Simulation summary

## tetragonal Ba8As5O (I-4, tetragonal)
r2SCAN+rVV10 results
magnetic moment per atom: 0.00 μ_B/atom

## Ca2RhIr3As4 (P-4m2)
r2SCAN results
EFG tensor eigenvalue V_zz for Ca: 0.52 ×10²¹ V/m²
(V_xx − V_yy)/V_zz at the Ca site: 0.50
Ca quadrupolar coupling constant C_Q (absolute value): 0.511 MHz
highest NQR transition frequency for Ca: 0.107 MHz
EFG tensor eigenvalue V_zz for Rh: -3.08 ×10²¹ V/m²
(V_xx − V_yy)/V_zz at the Rh site: 0.00

## Mn2P3 (C2/m)
r2SCAN results
density of states at the Fermi level: 0.24 per eV per atom

## orthorhombic Pt2Ni5Fe (Pbam, orthorhombic)
r2SCAN results
μ_0M_s: 0.95 T
spin polarisation at the Fermi level: -57 %

## K2Ag2Te3 (Cmcm)
r2SCAN+rVV10 results
potassium 3p occupation number per atom: 6.0
mean energy of the filled potassium 3p states measured from the Fermi level: -14.66 eV
silver 4d occupation number per atom: 9.9
mean energy of the filled silver 4d states measured from the Fermi level: -4.36 eV
tellurium 5s occupation number per atom: 1.8
mean energy of the filled tellurium 5s states measured from the Fermi level: -11.22 eV

## tetragonal AlIn4La15 (P4/mmm, tetragonal)
r2SCAN results
average Bader volume of La: 29.8 Å3
average Bader volume of In: 40.7 Å3
average Bader volume of Al: 37.1 Å3

## Ag3Ga4 (C2/m)
r2SCAN results
lightness in the CIE L*a*b* color space: 90
CIE 1976 a* coordinate: -1
CIELAB b* (+ yellow, − blue): -1
CIELAB chroma C*: 1

## monoclinic C8H14MgN4O8 (P2_1/c, monoclinic)
r2SCAN+rVV10 results
average Bader charge of Mg: 1.78 e
average Bader charge of C: 0.94 e
average Bader charge of O: -1.31 e
average Bader charge of N: -1.34 e
average Bader charge of H: 0.47 e

## ScNi4Cu8 (I4/mmm)
r2SCAN results
smallest nickel–nickel separation d_min: 2.36 Å
first-neighbor distance r(Ni–Cu): 2.37 Å
smallest copper–copper separation d_min: 2.46 Å
first-neighbor distance r(Sc–Cu): 2.85 Å

## cubic ZnCo2Mo (Fm-3m, cubic)
r2SCAN results
spectral reflectance R(λ) at 450 nm: 67 %
spectral reflectance R(λ) at 550 nm: 69 %
spectral reflectance R(λ) at 633 nm: 68 %
spectral reflectance R(λ) at 650 nm: 67 %

## hexagonal SnZr2 (P6_3/mmc, hexagonal)
r2SCAN results
C11: 202 GPa
C12: 88.0 GPa
C13: 52.0 GPa
C33: 228 GPa
C44: 49.9 GPa

## triclinic C35H30BrFN4O4 (P1, triclinic)
r2SCAN+rVV10 results
theoretical smallest direct gap: 2.45 eV